Computed values

* 180-degree domain wall lying in (110) in ferroelectric Pca21 Hf0.5Zr0.5O2, with the tetragonal pattern kept and the polar layers in register, cations ordered in planes that alternate along c: LDA on r2SCAN+rVV10 geometries (remark: not checked against measurements; the cell's two walls differ) domain wall energy 338.9 mJ/m², barrier for the whole wall to move one step with oxygen crossing the cation plane 585.3 mJ/m²
* 180-degree domain wall lying in (010) in ferroelectric Pca21 Hf0.250Zr0.750O2, tetragonal pattern in antiphase across the wall, in-register polar layers, local Pbca (space group 61) arrangement, 168-site random-alloy model, one configuration only: PBEsol on r2SCAN+rVV10 geometries (remark: not checked against measurements) domain wall energy -21 mJ/m², mean domain wall migration barrier (flat wall, one step, oxygen staying in its cation tetrahedron) 503 mJ/m²
* the 180° domain wall on (010) in polar orthorhombic (Pca21) ZrO2, with the tetragonal pattern reversed and the polar layers in register, which is locally Pbca, strained across the polar axis by +1.5% along a and 0% along b: LDA on r2SCAN+rVV10 geometries (remark: not checked against measurements) domain wall energy -17.8 mJ/m²
* the 180° domain wall on (11-20) in wurtzite Al0.083In0.917N, the armchair inversion boundary, one random arrangement of 240 sites: PBEsol on r2SCAN+rVV10 geometries (remark: not checked against measurements) domain wall energy 242 mJ/m², average barrier to domain-wall displacement by one step with the wall constrained to stay planar 213 mJ/m²